First-principles data

* amorphous In-Zn oxide (In:Zn = 1:3), O atom (neighbours Zn at 1.88 Å (which has 4 O), Zn at 1.94 Å (4 O), Zn at 1.97 Å (4 O), Zn at 1.99 Å (4 O)), defect-free, quenched sample 6, 1 eV broadening, energy scale calibrated to ZnO's measured peak: r2SCAN with a full core hole (remark: such values missed their lab check; a learned potential made the glass) O K-edge XANES onset energy at σ = 0.25 Mb 532.38 eV, O K-edge XAS centroid (528–548 eV) 538.61 eV, energy of the 1st of 3 peaks in the oxygen K-edge X-ray absorption spectrum 533.9 eV, energy position of oxygen K-edge XANES peak 2 of 3 536.3 eV, energy of the 3rd of 3 peaks in the O K-edge XAS spectrum 544.6 eV
* In-Ga-Zn oxide (amorphous, 1:1:2 metal atomic ratio), mean spectrum of 8 random O atoms, melt-quench model no. 7, without defects, 1 eV smearing, energy calibration from the experimental ZnO peak position: r2SCAN with half a core hole (remark: such values missed their lab check; a learned potential made the glass) O K-edge XANES onset energy at σ = 0.25 Mb 531.93 eV, O K-edge XAS centroid (528–548 eV) 538.97 eV, energy of the 1st of 2 peaks in the oxygen K-edge X-ray absorption spectrum 534.8 eV, energy position of oxygen K-edge XANES peak 2 of 2 537.9 eV
* In-Ga-Zn oxide (amorphous, 1:1:4 metal atomic ratio), O atom (of a hydroxyl; neighbours Ga at 1.87 Å (which has 4 O), Ga at 1.94 Å (5 O); H at 0.990 Å; 0.99 Å from the defect) at interstitial H (charge +1; as a hydroxyl; nearest metals Zn at 2.3 Å, Ga at 2.4 Å, Zn at 2.5 Å, Ga at 2.6 Å and Zn at 3.1 Å), broadened by 1 eV, energy scale aligned to the experimental peak of ZnO: LAK with a full core hole on r2SCAN geometries (remark: such values missed their lab check; a learned potential made the glass; includes a lasting rearrangement of the glass) O K-edge XANES onset energy at σ = 0.25 Mb 534.22 eV, O K-edge XAS centroid (528–548 eV) 539.92 eV, energy of the 1st of 2 peaks in the oxygen K-edge X-ray absorption spectrum 536.9 eV, energy position of oxygen K-edge XANES peak 2 of 2 539.5 eV
* In-Ga-Zn oxide (amorphous, 5:1:6 metal atomic ratio), O atom (of a hydroxyl; neighbours In at 2.18 Å (which has 5 O), In at 2.26 Å (6 O), In at 2.26 Å (6 O); H at 1.032 Å; 1.03 Å from the defect) at interstitial H (charge +1; as a hydroxyl; nearest metals In at 2.4 Å, Zn at 2.5 Å, In at 2.6 Å, In at 2.7 Å and In at 3.0 Å), broadened by 1 eV, energy scale aligned to the experimental peak of ZnO: LAK with a full core hole on r2SCAN geometries (remark: such values missed their lab check; a learned potential made the glass) O K-edge XANES onset energy at σ = 0.25 Mb 532.61 eV, O K-edge XAS centroid (528–548 eV) 539.72 eV, energy of the 1st of 3 peaks in the oxygen K-edge X-ray absorption spectrum 533.7 eV, energy position of oxygen K-edge XANES peak 2 of 3 536.0 eV, energy of the 3rd of 3 peaks in the O K-edge XAS spectrum 538.6 eV
* In-Ga-Zn oxide (amorphous, 1:4:1 metal atomic ratio), O atom (neighbours Ga at 1.87 Å (which has 4 O), Zn at 1.89 Å (4 O), Ga at 1.90 Å (5 O)), melt-quench model no. 5, without defects, 1 eV smearing, energy calibration from the experimental ZnO peak position: LAK with a full core hole on r2SCAN geometries (remark: such values missed their lab check; a learned potential made the glass) O K-edge XANES onset energy at σ = 0.25 Mb 532.60 eV, O K-edge XAS centroid (528–548 eV) 538.80 eV, photon energy at the only peak of the oxygen K-edge X-ray absorption spectrum 534.3 eV
* In-Ga-Zn oxide (amorphous, 1:3:6 metal atomic ratio), O atom (neighbours Zn at 1.92 Å (which has 4 O), Ga at 1.94 Å (5 O), Zn at 1.96 Å (4 O), Zn at 2.09 Å (4 O)), melt-quench model no. 7, without defects, 1 eV smearing, energy calibration from the experimental ZnO peak position: r2SCAN with a full core hole (remark: such values missed their lab check; a learned potential made the glass) O K-edge XANES onset energy at σ = 0.25 Mb 532.14 eV, O K-edge XAS centroid (528–548 eV) 539.15 eV, energy of the 1st of 4 peaks in the oxygen K-edge X-ray absorption spectrum 535.1 eV, energy position of oxygen K-edge XANES peak 2 of 4 537.3 eV, energy of the 3rd of 4 peaks in the O K-edge XAS spectrum 539.8 eV, energy of the 4th of 4 peaks in the oxygen K-edge X-ray absorption spectrum 543.8 eV
* amorphous In-Ga-Zn oxide (In:Ga:Zn = 2:1:3), O atom (neighbours Zn at 1.96 Å (which has 4 O), Zn at 1.98 Å (4 O), In at 2.08 Å (5 O), In at 2.51 Å (6 O)), defect-free, quenched sample 2, 1 eV broadening, energy scale calibrated to ZnO's measured peak: r2SCAN with half a core hole (remark: such values missed their lab check; a learned potential made the glass) O K-edge XANES onset energy at σ = 0.25 Mb 531.31 eV, O K-edge XAS centroid (528–548 eV) 538.47 eV, energy of the 1st of 4 peaks in the oxygen K-edge X-ray absorption spectrum 533.7 eV, energy position of oxygen K-edge XANES peak 2 of 4 536.1 eV, energy of the 3rd of 4 peaks in the O K-edge XAS spectrum 538.6 eV, energy of the 4th of 4 peaks in the oxygen K-edge X-ray absorption spectrum 546.2 eV
* amorphous indium-zinc oxide (5:1 In:Zn), O atom (of a hydroxyl; neighbours Zn at 2.04 Å (which has 4 O), In at 2.25 Å (6 O), In at 2.37 Å (6 O); H at 0.969 Å; 0.97 Å from the defect) at interstitial H (charge +1; as a hydroxyl; nearest metals Zn at 2.3 Å, Zn at 2.3 Å, In at 2.5 Å, In at 2.6 Å and In at 2.7 Å), broadened by 1 eV, energy scale aligned to the experimental peak of ZnO: r2SCAN with a full core hole (remark: such values missed their lab check; a learned potential made the glass) O K-edge XANES onset energy at σ = 0.25 Mb 533.46 eV, O K-edge XAS centroid (528–548 eV) 539.06 eV, energy of the 1st of 2 peaks in the oxygen K-edge X-ray absorption spectrum 535.6 eV, energy position of oxygen K-edge XANES peak 2 of 2 539.4 eV